Calculated properties

| compound | symmetry | system | method | remark | result |
|---|---|---|---|---|---|
| diffusion of Ir along the (11-21)[1-100] symmetric tilt GB in hcp Ru | - | - | DFT (PBEsol) | the same calculation in r2SCAN missed its lab check | segregation energy from its most stable site in bulk Ru (negative if bound) 0.00 eV |
| zirconium(IV) silicate (ZrSiO4) | I4_1/amd | Be on the Zr site (BeZr) | r2SCAN meta-GGA | - | Bader charge of the Be atom (defect charge +2) 1.78 e; Bader charge of the Be atom (defect charge -2) 1.78 e |
| gallium monophosphide (GaP) | - | N on the P site neighboring a Ga vacancy (NP–VGa), ground-state configuration in each charge state | r2SCAN meta-GGA | not checked against measurements | transition level above valence band (-2/-3) 0.86 eV; pressure coefficient of the transition level's height above the valence band (-2/-3) -3 meV/GPa; pressure coefficient of the transition level's depth below the conduction band (-2/-3) -16 meV/GPa |
| I abstraction from adsorbed SiI2N(C(CH3)(NCH3))(CH3), giving SiIN(C(CH3)(NCH3))(CH3)* and I*, on Ni/Si-terminated NiSi(010) (axes b < a < c) | - | - | RPBE//rev-vdW-DF2 | - | activation barrier from the adsorbed reactant 0.03 eV |
| polar orthorhombic (Pca21) HfO2 with Sn on 6.25% of the cation sites | - | clamped to the polar phase's (001) plane at +2% biaxial strain, in its own lowest orientation, one quasi-random Hf30Sn2O64 cell | HSE06 on r2SCAN+rVV10 geometries | not checked against measurements | calculated band gap (counting any defect levels) 5.64 eV |
| 4H-SiC(0001):F (1 ML, one F per top Si atom) | - | etch step (*C)3SiF + F(g) → (*C)2SiF2 + *C• (F• breaking the Si-C back bond, from the Si side), cell area 0.98 nm² | HSE06-D3(BJ)//r2SCAN+rVV10 with a ωB97M-V cluster correction | not checked against measurements; on the hexagonally stacked one of this polytype's two terraces | adsorption energy before reaction (negative if bound) -0.04 eV; reaction energy (from the separated reactants to the product) -1.22 eV |
| gallium mononitride (GaN) | - | As on the N site neighboring Fe on the Ga site (AsN–FeGa), charge 0, spin 5/2, about C3v symmetry, nucleus: Fe with 3 N at 1.95 Å and 1 As at 2.30 Å, part of the defect and with the most spin | PBEsol on HSE06 geometries | transition-metal guests' couplings missed their lab check; the orbital term is left out, and may be large | isotropic ⁵⁷Fe hyperfine coupling a -8.37 MHz; axial ⁵⁷Fe hyperfine coupling b (A∥ = a + 2b) -0.50 MHz |
| pristine (10-10) face of AlN | - | ordered monolayer of the thiol C11H25NS (R-SH → RS* + H*, R = 11-aminoundecyl, H* on a surface anion), coverage 3.24 molecules nm⁻², 1 per surface cell | rev-vdW-DF2 | - | number of gauche bonds in the tails 0 per cell; mean number of bonds to the surface 2 per molecule; mean bond length from the molecule's S to the surface's Al 2.49 Å |
| ordered Hf0.5Zr0.5O2 | Pc | La on the Zr site neighboring N on the O site (LaZr–NO), polar orthorhombic phase, Hf and Zr in alternate (001) planes, charge +2, on the O site with 2 Hf at 2.04 to 2.13 Å and 1 Zr at 2.17 Å, atom: O with 1 N at 1.48 Å, 2 Hf at 2.11 to 2.78 Å and 1 Zr at 2.35 Å, 1.5 Å from the defect | r2SCAN meta-GGA | - | Bader charge of O (ground state) -0.89 e; change in the Bader charge of O (from the perfect crystal) 0.43 e |
| Ag at the Σ3 (111)[1-10] STGB in bcc W | - | 1.44 at/nm² of solute | DFT (PBEsol) | the same calculation in r2SCAN missed its lab check | segregation energy from its most stable site in bulk W (negative if bound) (most stable site) -1.28 eV |
| clean Cu(110) | - | Cl atom (in Cl4Mo; bonded to Mo, and to Cu of the surface; one of 2 alike) of the adsorbed product of the step MoCl5 → MoCl4* + Cl*, areal coverage of 0.93 per square nanometer | r2SCAN on r2SCAN+rVV10 geometries | the product may have lower forms | Bader charge of Cl (ground state) -0.56 e; Bader charge of Cl (with the core hole, counting its charge) -0.02 e; adsorbate's gain of Bader electrons with the core hole (which overstates the charge transfer) 0.65 |
| cobalt disilicide (CoSi2) | Fm-3m | Fe on the Si site (FeSi), rich limits from the elemental reference phases or the onset of spontaneous vacancy formation, neglecting secondary compound phases | r2SCAN meta-GGA | not checked against measurements | solution energy (Co-rich, Fe from bulk Fe) 0.39 eV; solution energy (Si-rich, Fe from bulk Fe) 1.01 eV |
| amorphous In-Zn oxide (In:Zn = 1:2) | - | O atom (bonded to 2 In and 1 Zn at 1.88 to 2.13 Å), defect-free, quenched sample 4 | r2SCAN meta-GGA | such values missed their lab check; a learned potential made the glass | quadrupole coupling C_Q of ¹⁷O 2.66 MHz; field-gradient asymmetry η 0.43 |
| amorphous InGaZnO4 with 6.9 OH per nm² | - | N atom (in C4H13N2OZr; bonded to 2 C and Zr, and to Ga of the surface) of the adsorbed product of the step O-Zr(NMe2)3* + H2O → O-Zr(NMe2)2(OH)* + HNMe2 (earlier: Zr(NMe2)4 binds at O-H and loses NMe2 as HNMe2), coverage 0.86 per nm² | r2SCAN ΔSCF on r2SCAN+rVV10 geometries | not checked against measurements; one small patch, and a learned potential made the glass; the surface is metastable, as it has a lower form; the product may have lower forms | core-level N 1s binding-energy shift (relative to N bonded to 2 C and Zr in gaseous Zr(NMe2)4) 0.67 eV; initial-state part of the N 1s shift (relative to N bonded to 2 C and Zr in gaseous Zr(NMe2)4) 1.47 eV; final-state (screening) part of the N 1s shift (relative to N bonded to 2 C and Zr in gaseous Zr(NMe2)4) -0.80 eV |
| Ga-Zn-O in the amorphous phase (Ga:Zn at. ratio 5:1) | - | O atom (bonded to 2 Ga and 1 Zn; 2.93 Å from the defect) at two interstitial H from a split H2 (charge 0; as one H on metal and a hydroxyl; the metals nearest to either H are Ga at 1.6 Å, Ga at 2.4 Å, Ga at 2.5 Å, Zn at 2.8 Å and Ga at 3.0 Å) | LAK on r2SCAN geometries | such values missed their lab check; a learned potential made the glass | quadrupole coupling C_Q of ¹⁷O 4.11 MHz |
| hydroxylated (101) face of α-cristobalite SiO2 with 4.9 OH nm⁻² present as single silanols | - | band of the rock of CH3 bonded to Si (the 3rd highest in wavenumber of 3 such; one mode per cell) at the reacting site before the step O-SiMe3* + Al2Me6 → O-Al2Me5* + SiMe4 (earlier: SiMe3(NMe2) binds at O-H and loses NMe2 as HNMe2), simulation cell of 1.6 nm² | DFT (PBEsol) | such values missed their lab check in r2SCAN+rVV10 | harmonic wavenumber 641 cm-1 |
| polar orthorhombic HfO2 with Ti substituting for 12.5% of the cations | - | (001) thin film, in-plane biaxial strain -2%, one Hf28Ti4O64 quasirandom supercell, homogeneous ferroelectric switching along the polar/spacer layer-exchange path | DFT (PBEsol) | the same calculation in r2SCAN+rVV10 missed its lab check; real films switch at far lower fields | intrinsic coercive field from the path's steepest slope (forward) 19.3 MV/cm; intrinsic coercive field from the path's steepest slope (backward) 18.9 MV/cm |
| vacant O site near the interface of orthorhombic-phase HfO2(100) on amorphous Al2O3 | - | depth 2.8 Å in o-HfO2 (from interface 2), 4-fold Hf-coordinated site | TASK | one site in one model; a nearby site is lower; a lower state of another sort isn't counted; the same calculation in HSE06 missed its lab check | transition level above valence band of orthorhombic HfO2 (+2/0) 3.35 eV |
| ferroelectric orthorhombic hafnium(IV) oxide | - | Ta on the Hf site neighboring Y on the Hf site (TaHf–YHf), charge +1, spin 1/2, about C1 symmetry, nucleus: O with 2 Hf at 2.11 to 2.15 Å, 1 Y at 2.37 Å and 1 O at 2.38 Å, with the most spin | PBEsol on HSE06 geometries | the electron may be partly the host's own | isotropic ¹⁷O hyperfine coupling a -24.2 MHz; axial ¹⁷O hyperfine coupling b (A∥ = a + 2b) -70.0 MHz; quadrupole coupling eQVzz/h of ¹⁷O -6.98 MHz; net spin on the atom (in its Voronoi cell) 0.462 electrons |
| Ga-Zn-O in the amorphous phase (Ga:Zn at. ratio 1:5) | - | O atom (bonded to 4 Zn at 1.90 to 2.03 Å), defect-free, melt-quenched sample 4 | HSE06 on r2SCAN geometries | such values missed their lab check; a learned potential made the glass | quadrupole coupling C_Q of ¹⁷O 2.41 MHz |
| vacancy on an As site with H incorporated, near the interface of Al2O3 on GaAs(001) with As termination | - | interface 1 (Al2O3 on the upper As-terminated GaAs(001) face), 0.7 Å into the GaAs | HSE06 hybrid DFT | one site in one model; its depth differs with its charge | net spin moment (charge state +2) 0.00 μB; length of the H atom's shortest bond, to Al (charge state +2) 1.724 Å; intrinsic atomic orbital (IAO) charge of the H atom (charge state +2) -0.23 e |
| beta-trisilicon tetranitride | - | Al on the Si site neighboring Hf on the Si site (AlSi–HfSi), charge 0, spin 1/2, about Cs symmetry, nucleus: Si with 4 N at 1.69 to 1.76 Å, 3.63 Å from the atom with the most spin, mean of 2 alike | PBEsol on HSE06 geometries | - | net spin on the atom (in its Voronoi cell) 0.001 electrons |
| amorphous Ga2O3 | - | Ga atom (neighbours O at 1.81, 1.84, 1.85 and 1.87 Å; nearest metal Ga at 3.02 Å; 3.94 Å from the defect) at an O vacancy (charge +2; the missing O was bonded to 3 Ga; nearest metals Ga at 2.4 Å, Ga at 2.5 Å, Ga at 2.7 Å, Ga at 3.1 Å and Ga at 3.7 Å) | HSE06 on r2SCAN geometries | such values missed their lab check; a learned potential made the glass; includes a lasting rearrangement of the glass | quadrupole coupling C_Q of ⁷¹Ga 10.3 MHz; field-gradient asymmetry η 0.87 |
| water attack on cluster-modeled HfO2 (HfF3-OHf(OH)3) with Hf-O bond rupture in aqueous solution | - | extra explicit H2O: 3, medium: pure water, reaction: hydrolysis | LC-ωPBE-D3(BJ)/SMD//B3LYP-D4 | this method missed its lab check; the metal has fewer neighbors than in many solids, so may react far more easily than its film; the metal may hold too few waters; ωB97M-V's barriers on metals are below measured ones; forms with a further bridge, which can be much lower, were left out | Gibbs energy barrier at 25 °C (largest rise from the reactants or any minimum reached first) 65.6 kJ/mol; log10 of the Eyring rate per bond in s⁻¹ (25 °C, in pure water) 1.3 |
| clean Mo(110) | - | C atom (bonded to O and 2 C; one of 2 alike) of intact adsorbed Ru(acac)3, areal coverage of 0.65 per square nanometer | PBEsol ΔSCF on r2SCAN+rVV10 geometries | not checked against measurements; partly dissociated, with a bond stretched by over 18%; at best metastable, as a reacted form is lower; a charge-transfer final state, so the main line may lie higher | core-level C 1s binding-energy shift (relative to C bonded to 4 H in gaseous CH4, after adding the adsorbate-free surface's work function) -0.11 eV |
| rhombohedral lanthanum aluminium oxide | - | Mg on the Al site neighboring H in an interstitial position (Mg_Al–H_i), charge state -2 | r2SCAN meta-GGA | - | Bader charge of O (mean over 2 atoms 3.2 Å from the defect's centre) -1.55 e; Bader charge of La (mean over 2 atoms 3.5 Å from the defect's centre) 2.12 e; Bader charge of O (one atom 3.5 Å from the defect's centre) -1.56 e; Bader charge of Al (one atom 4.2 Å from the defect's centre) 2.51 e |
| Pt | Fm-3m | step along [011] on the (100) surface, unreconstructed, one layer high, from the vicinal (5 -1 1) surface with terraces 6.9 Å wide | r2SCAN+rVV10 on rescaled PBEsol geometries | this method missed its lab check; not converged with the slab's thickness or the k-mesh | step formation energy per period 48 meV; step formation energy per length 17.3 meV/Å |
| the aqueous cleavage of the Mo-O bond of MoO2(OH)-OMoO2OH (a cluster model of MoO3) by HF2⁻ | - | 4 further explicit waters, etchant at 1 mol/L, an alternative to the lowest path found, a path on which the metal first binds the new group | ωB97M-V/C-PCM//B3LYP-D4 | this method missed its lab check; the metal has fewer neighbors than in many solids, so may react far more easily than its film; the metal may hold too few waters; ωB97M-V's barriers on metals are below measured ones; forms with a further bridge, which can be much lower, were left out | Gibbs energy barrier at 25 °C (largest rise from the reactants or any minimum reached first) 40.5 kJ/mol |
| F-decorated V_N near the interface between SiO2 and the polar GaN surfaces | - | 1.3 Å into the GaN from its (0001) gallium-face interface with SiO2 (interface 1) | HSE06 hybrid DFT | one site in one model; a metastable level; this method missed its lab check | transition level above valence band of GaN (+2/+1) 2.19 eV |
| α-beryllium monoxide | - | Li on the Be site neighboring an O vacancy (LiBe–VO), ground-state configuration in each charge state | HSE06 hybrid DFT | not checked against measurements | lowest principal value of the elastic dipole (positive if it expands the crystal) (charge 0) 5.0 eV; middle principal value of the elastic dipole (positive if it expands the crystal) (charge 0) 6.2 eV; highest principal value of the elastic dipole (positive if it expands the crystal) (charge 0) 6.9 eV |
| ZrO2(-111) (monoclinic, clean surface) | - | I atom (bonded to Zr of the surface) of intact adsorbed SiH2I2, areal coverage of 0.75 per square nanometer | r2SCAN ΔSCF on r2SCAN+rVV10 geometries | its lab check passed, but had no case like this; partly dissociated, with a bond stretched by over 18%; at best metastable, as a reacted form is lower | core-level I 3d5/2 binding energy (from the vacuum level of the adsorbate-free surface, calibrated to one measured line) 624.15 eV |
| Zn on In's site beside a vacancy of Se in free-standing monolayer InSe | - | - | HSE06 hybrid DFT | such values missed their lab check | transition level above valence band (+1/0) 0.96 eV; transition level below conduction band (+1/0) 1.31 eV; transition level relative to the vacuum level (+1/0) -5.48 eV; transition level above valence band (0/-1) 1.26 eV; transition level below conduction band (0/-1) 1.00 eV; transition level relative to the vacuum level (0/-1) -5.17 eV |